Simulation summary

r2SCAN+D3(BJ) predicts that BiSbOS2 [P4/nmm] (+3% biaxial strain in the (001) plane) has a strain energy of 22.08 meV per atom and a ⟨σ∥⟩ (tension positive) of 5.379 GPa.
PET-MAD-S 1.6 (machine-learned potential) predicts that TiCoSi [P-62m] (+2.4% uniaxial strain along [11-20]) has a strain energy of 4.478 meV per atom and a uniaxial stress (tension positive) of 4.702 GPa.
PET-OMat-S (machine-learned potential) predicts that hexagonal Ga2S3 [P61] (+2% biaxial strain in the (11-20) plane) has a strain energy of 4.303 meV per atom and a ⟨σ∥⟩ (tension positive) of 1.448 GPa.
DFT-PBEsol gives Mg3BN3 [P4/mmm] (+2% biaxial strain in the (001) plane) a strain energy of 6.847 meV per atom and a ⟨σ∥⟩ (tension positive) of 4.968 GPa.
rVV10 gives trigonal ordered W₀.₇₅Mo₀.₂₅S₀.₇₅Se₁.₂₅ [P3m1] ((0001)-plane biaxial strain: +2%, cell clamped out of plane) a strain energy of 11.31 meV per atom and a ⟨σ∥⟩ (tension positive) of 4.287 GPa.
CHGNet 0.3.0 (machine-learned potential) predicts that cubic WO₃ [Pm-3m] (+4.5% [001]/[110] shear strain) has a strain energy of 4.397 meV per atom and a shear stress component of 2.131 GPa.
r2SCAN+SOC gives LaNbO4 [I41/a] (+1.6% biaxial strain in the (001) plane) a strain energy of 5.433 meV per atom and a ⟨σ∥⟩ (tension positive) of 3.743 GPa.
DFT (LDA) gives hexagonal CaO [P6₃/mmc] ((0001)-plane biaxial strain: +1.5%, cell clamped out of plane) a strain energy of 5.620 meV per atom and a ⟨σ∥⟩ (tension positive) of 4.470 GPa.